Computed values

orthorhombic ScMgLa2 (Pmm2, orthorhombic) was studied in PBEsol, where its average DOS within approximately ±0.2 eV of the Fermi level equals 1.381 states/eV per atom, its Fermi velocity averaged over the Fermi surface equals 2.175 10⁵ m/s, its Voigt–Reuss–Hill shear modulus equals 18.85 GPa, its VRH Young's modulus equals 47.88 GPa, its polarization-averaged intraband plasma energy equals 3.545 eV and its orientationally averaged ρλ figure of merit equals 13.04 10⁻¹⁶ Ω m².
Within PBEsol, rhombohedral MgSc2HfO6 (R3, rhombohedral) is found to have a bulk modulus B0 of 171 GPa.
orthorhombic ScOF (scandium oxyfluoride) (Pnma, orthorhombic) was studied in PET-OMAD-S (machine-learned potential), where its bulk modulus B0 equals 138 GPa.
orthorhombic Mn2FeNi (Pmm2, orthorhombic) (P = 4 GPa) was studied in r²SCAN+SOC, where its calculated Eg equals 0.00 eV.
tetragonal ZnAlBO4 (I-4, tetragonal) was studied in r²SCAN, where its formation enthalpy equals -2.58 eV atom⁻¹.
CuSn2 (I4/mcm) was studied in r²SCAN, where its lowest zone-center optical phonon frequency (negative if imaginary) equals 64.38 cm⁻¹.
rhombohedral Li2KInCl6 (R-3, rhombohedral) was studied in PBEsol (remark: doubtful), where its direction-averaged hole mass mh (harmonic mean) equals 1.579 m₀.
Within r²SCAN, cubic V2MoFe (Fm-3m, cubic) is found to have an average DOS within approximately ±0.2 eV of the Fermi level of 0.391 states/eV per atom.
FeSi-type RuGe (ε_[001] = -3%, uniaxial) was studied in r²SCAN, where its elastic strain energy equals 6.874 meV atom⁻¹ and its uniaxial stress (+ tensile, − compressive) equals -5.351 GPa.
tetragonal Cd2SnGeN4 (I-4, tetragonal) was studied in RPA@r²SCAN, where its formation enthalpy equals 0.05 eV atom⁻¹.
Within BEEF-vdW, monoclinic Sc2PbGe (Pm, monoclinic) is found to have an average DOS within approximately ±0.4 eV of the Fermi level of 0.616 states/eV per atom and an excess enthalpy over a mechanical mixture of Cmcm ScPb and Cmcm ScGe of 85.39 meV atom⁻¹.
monoclinic MgGa2Se2Te2 (C2, monoclinic) was studied in RS-DDH, where its calculated Eg equals 2.39 eV.
Within HISS, tetragonal Hf2SnSb3 (P-4m2, tetragonal) is found to have a bulk modulus B0 of 99 GPa.
Within HSE06, orthorhombic In4AlAs3Sb2 (Imm2, orthorhombic) is found to have a formation enthalpy of -0.31 eV atom⁻¹.
rhombohedral Cd3MgS3Te (R3m, rhombohedral) was studied in HSE06, where its calculated min. direct gap equals 1.995 eV.
cubic RhSb (P2_13, cubic) was studied in PET-OMat-S (machine-learned potential), where its formation enthalpy equals -0.25 eV atom⁻¹.